* orthorhombic Ag₆AuSn [Pmm2, No. 25]: r2SCAN meta-GGA silver 4d occupation number per atom 9.9, E_F-referenced center of mass of the occupied Ag 4d partial DOS -4.95 eV, gold 5d occupation number per atom 9.8, E_F-referenced center of mass of the occupied Au 5d partial DOS -4.29 eV, tin 5s occupation number per atom 1.6, E_F-referenced center of mass of the occupied Sn 5s partial DOS -7.62 eV